Compound, Symmetry, Functional, Result
Ruddlesden-Popper Sr2MnO4, -, r2SCAN, mean Mn spin magnetic moment including the spin polarization it induces 2.95 Bohr magnetons
CsBa2CoO4, Cmcm, r2SCAN+U, mean Co spin magnetic moment including the spin polarization it induces 4 Bohr magnetons
Mn5CrO12, C2/m, r2SCAN+U+rVV10, mean Cr spin magnetic moment including the spin polarization it induces 2 Bohr magnetons
RbMgZnF6, Imma, r2SCAN, mean Zn spin magnetic moment including the spin polarization it induces 1 Bohr magnetons
MoNi4Rh, F-43m, r2SCAN, mean Ni spin magnetic moment including the spin polarization it induces 0.41 Bohr magnetons
KCoB4O6F3, P2_1/c, r2SCAN+U, mean Co spin magnetic moment including the spin polarization it induces 3 Bohr magnetons
CsLiGd2O4, Cmcm, r2SCAN, mean Gd spin magnetic moment including the spin polarization it induces 7 Bohr magnetons
Li2TlHgF8, I-4m2, r2SCAN, mean Hg spin magnetic moment including the spin polarization it induces 1 Bohr magnetons
ZrTi2Te4, C2/m, r2SCAN, mean Ti spin magnetic moment including the spin polarization it induces 0.81 Bohr magnetons
Co3CrO8, Cc, r2SCAN, mean Cr spin magnetic moment including the spin polarization it induces 1.19 Bohr magnetons
MgMnF6, R-3, r2SCAN+U, mean Mn spin magnetic moment including the spin polarization it induces 3 Bohr magnetons
TiVSe3, R-3, r2SCAN, mean V spin magnetic moment including the spin polarization it induces 2.69 Bohr magnetons
K2LiCrCl6, P-3m1, r2SCAN+U+rVV10, mean Cr spin magnetic moment including the spin polarization it induces 3 Bohr magnetons
CsOsH2Br8, P-1, r2SCAN+rVV10, mean Os spin magnetic moment including the spin polarization it induces 3 Bohr magnetons
Nd3NiGaS7, P6_3, r2SCAN, mean Ni spin magnetic moment including the spin polarization it induces 2 Bohr magnetons
Y3MnAlS7, P6_3, r2SCAN, mean Mn spin magnetic moment including the spin polarization it induces 4.91 Bohr magnetons
Rb2MnSc2S6, C2/m, r2SCAN, mean Mn spin magnetic moment including the spin polarization it induces 3 Bohr magnetons
VSbS3, Pnma, r2SCAN+rVV10, mean V spin magnetic moment including the spin polarization it induces 2 Bohr magnetons
Pb2MnWO6, Fm-3m, r2SCAN+U, mean Mn spin magnetic moment including the spin polarization it induces 5 Bohr magnetons
RbYVCl6, P-31c, r2SCAN+U+rVV10, mean V spin magnetic moment including the spin polarization it induces 3 Bohr magnetons
LiTl3V2Cl9, C2/m, r2SCAN+U, mean V spin magnetic moment including the spin polarization it induces 2.5 Bohr magnetons
Y2CoRhZn, Imm2, r2SCAN, mean Co spin magnetic moment including the spin polarization it induces 0.79 Bohr magnetons
Ca2Cr(PO4)2·2H2O, P-1, r2SCAN+U, mean Cr spin magnetic moment including the spin polarization it induces 4 Bohr magnetons
CsKFe2Br8, P-1, r2SCAN+U+rVV10, mean Fe spin magnetic moment including the spin polarization it induces 5 Bohr magnetons